At the r2SCAN level, LaInIrO6 (P-31c) shows an E<sub>form</sub> of -1.87 eV atom⁻¹.
At the r2SCAN level, ScTiRh6 (P4/mmm) shows an E<sub>form</sub> of -0.66 eV atom⁻¹.
According to r2SCAN, La<sub>2</sub>Pt<sub>3</sub>Al<sub>5</sub> (Ibam, #72) has an E<sub>form</sub> of -1.07 eV atom⁻¹.
According to r2SCAN, Sr<sub>4</sub>Pt<sub>2</sub>Ag (R-3m, #166) has an E<sub>form</sub> of -0.61 eV atom⁻¹.
At the r2SCAN level, Ca<sub>3</sub>InN<sub>3</sub> (P6<sub>3</sub>/m, #176) shows an E<sub>form</sub> of -0.74 eV atom⁻¹.
According to r²SCAN+rVV10, monoclinic AuBa6N3 (#11) has an E<sub>form</sub> of -0.65 eV atom⁻¹.
At the r²SCAN+rVV10 level, Ba<sub>8</sub>As<sub>5</sub>Se (I-4, #82) shows an E<sub>form</sub> of -1.51 eV atom⁻¹.
According to r²SCAN+rVV10, PaOCl (R-3m, #166) has an E<sub>form</sub> of -2.88 eV atom⁻¹.
At the r2SCAN level, Mg<sub>3</sub>(AsO<sub>4</sub>)<sub>2</sub> (P2<sub>1</sub>/c, #14) shows an E<sub>form</sub> of -2.23 eV atom⁻¹. When Mg3(AsO4)2 (phase not stated) is measured, the formation enthalpy is -3059.8 kJ/mol (single crystal, 298.15 K).
According to r²SCAN+rVV10, RbTlCu<sub>2</sub>I<sub>4</sub> (I222, #23) has an E<sub>form</sub> of -0.62 eV atom⁻¹.
According to r2SCAN, Ca<sub>2</sub>RhIr<sub>3</sub>Ga<sub>4</sub> (P-4m2, #115) has an E<sub>form</sub> of -0.69 eV atom⁻¹.
At the r2SCAN level, TlLa5S8 (I-4) shows an E<sub>form</sub> of -2.29 eV atom⁻¹.